r²SCAN+rVV10 gives polar orthorhombic (Pca21) Hf0.25Zr0.75O2 with Ce on 3.12% of the cation sites (stress-free, one quasi-random Zr24Hf7CeO64 cell, uniform polarization reversal with oxygen crossing the cation planes, through Pbcm) a mean anion displacement relative to the cations of 0.702 Å and a path-averaged effective charge of an anion of -2.03 e.

r²SCAN+rVV10 predicts that Al–Si co-doped polar o-phase Hf₀.₅Zr₀.₅O₂ (Pca2_1) with Al on 6.25% and Si on 3.12% of cation sites, compensated by vacancies on 1.56% of O sites (no applied stress, Zr₁₅Hf₁₄Al₂SiO₆₃ quasirandom supercell (one configuration), homogeneous reversal via polar-spacer layer interchange) (remark: the polar phase is strongly distorted) has a mean anion displacement relative to the cations of 0.350 Å and a path-averaged effective charge of an anion of -1.96 e.

r²SCAN+rVV10 gives polar orthorhombic (Pca21) ZrO2 with Sr on 3.12% of the cation sites and compensating vacancies on 1.56% of the O sites ((111) film at -2% biaxial strain, one quasi-random Zr31SrO63 cell, uniform polarization reversal through the tetragonal structure) a mean anion displacement relative to the cations of 0.555 Å and a path-averaged effective charge of an anion of -1.98 e.

r²SCAN+rVV10 predicts that vacancy-compensated Sb-doped Pca2₁ Hf₀.₅Zr₀.₅O₂, Sb on 6.25% of cation sites and vacancies on 1.56% of O sites (zero pressure, single Hf₁₅Zr₁₅Sb₂O₆₃ SQS realization, uniform (no nucleation or domain walls) switching through the tetragonal phase) (remark: the tetragonal structure is distorted) has a mean anion displacement relative to the cations of 0.503 Å and a path-averaged effective charge of an anion of -1.95 e.

r²SCAN+rVV10 gives polar orthorhombic (Pca21) ZrO2 with Gd on 3.12% of the cation sites and F on 1.56% of the anion sites (stress-free, one quasi-random Zr31GdO63F cell, uniform polarization reversal through the tetragonal structure) a mean anion displacement relative to the cations of 0.570 Å and a path-averaged effective charge of an anion of -1.93 e.

r²SCAN+rVV10 gives polar orthorhombic HfO₂ containing Zr on 75% of the cation sites in a planar arrangement, adjacent cation planes normal to the a axis being filled in turn (shift-across path via Pbcm (O crosses the cation planes), homogeneous reversal, Zr₂₄Hf₈O₆₄ cell, zero stress) a mean anion displacement relative to the cations of 0.692 Å and a path-averaged effective charge of an anion of -2.03 e.

r²SCAN+rVV10 predicts that Ta,N-codoped polar orthorhombic Hf₀.₅Zr₀.₅O₂ (Pca2₁) with Ta on 6.25% of cation sites and N on 3.12% of anion sites (zero pressure, single Hf₁₅Zr₁₅Ta₂O₆₂N₂ SQS realization, uniform (no nucleation or domain walls) switching through the tetragonal phase) has a mean anion displacement relative to the cations of 0.568 Å and a path-averaged effective charge of an anion of -1.96 e.

r²SCAN+rVV10 gives vacancy-compensated Ca-doped Pca2₁ Hf₀.₅Zr₀.₅O₂, Ca on 3.12% of cation sites and vacancies on 1.56% of O sites (Zr₁₆Hf₁₅CaO₆₃ SQS (one configuration), (001) film strained biaxially by -3%, collective polarization reversal, o-t-o path) a mean anion displacement relative to the cations of 0.567 Å and a path-averaged effective charge of an anion of -2.07 e.

r²SCAN+rVV10 gives Ge-doped polar orthorhombic Hf₀.₅Zr₀.₅O₂ (Pca2₁) with Ge on 6.25% of cation sites (Hf₁₅Zr₁₅Ge₂O₆₄ SQS (one configuration), (001) film strained biaxially by +1%, collective polarization reversal, o-t-o path) (remark: the tetragonal structure is distorted) a mean anion displacement relative to the cations of 0.453 Å and a path-averaged effective charge of an anion of -1.89 e.

r²SCAN+rVV10 predicts that vacancy-compensated Gd-doped Pca2₁ Hf₀.₅Zr₀.₅O₂, Gd on 6.25% of cation sites and vacancies on 1.56% of O sites ((001)-oriented film at -2% epitaxial strain, biaxial, one Hf₁₅Zr₁₅Gd₂O₆₃ special quasirandom structure, uniform switching through the Pbcm phase, oxygen ions passing through the cation planes) has a mean anion displacement relative to the cations of 0.693 Å and a path-averaged effective charge of an anion of -1.97 e.

r²SCAN+rVV10 predicts that polar orthorhombic (Pca21) ZrO2 with Ti on 6.25% of the cation sites ((111) film at +2% biaxial strain, one quasi-random Zr30Ti2O64 cell, uniform polarization reversal with oxygen crossing the cation planes, through Pbcm) has a mean anion displacement relative to the cations of 0.786 Å and a path-averaged effective charge of an anion of -2.03 e.

r²SCAN+rVV10 gives cation-codoped polar orthorhombic Hf₀.₅Zr₀.₅O₂ containing Y (6.25% of cation sites) and Ta (6.25% of cation sites) (zero pressure, single Hf₁₄Zr₁₄Y₂Ta₂O₆₄ SQS realization, uniform (no nucleation or domain walls) switching through the tetragonal phase) a mean anion displacement relative to the cations of 0.568 Å and a path-averaged effective charge of an anion of -1.96 e.

r²SCAN+rVV10 gives vacancy-compensated Al-doped Pca2₁ Hf₀.₅Zr₀.₅O₂, Al on 6.25% of cation sites and vacancies on 1.56% of O sites ((001)-oriented film at 0% epitaxial strain, biaxial, one Hf₁₅Zr₁₅Al₂O₆₃ special quasirandom structure, uniform switching through the Pbcm phase, oxygen ions passing through the cation planes) a mean anion displacement relative to the cations of 0.758 Å and a path-averaged effective charge of an anion of -2.02 e.

r²SCAN+rVV10 predicts that cation-codoped polar orthorhombic Hf₀.₅Zr₀.₅O₂ containing La (12.5% of cation sites) and Nb (12.5% of cation sites) (zero stress, single Hf₁₂Zr₁₂La₄Nb₄O₆₄ SQS, homogeneous polarization switching via Pbcm, O ions crossing the cation planes) has a mean anion displacement relative to the cations of 0.740 Å and a path-averaged effective charge of an anion of -2.01 e.